When the Vac(Zn) defect in red zinc diphosphide is calculated with HSE06 (remark: further charges may be stable), the (0/+1) CTL above the VBM is 0.25 eV, the (0/+1) CTL below the CBM is 1.90 eV, the (-1/0) CTL above the VBM is 0.65 eV, the (-1/0) CTL below the CBM is 1.50 eV, the (-2/-1) CTL above the VBM is 0.94 eV and the (-2/-1) CTL below the CBM is 1.20 eV.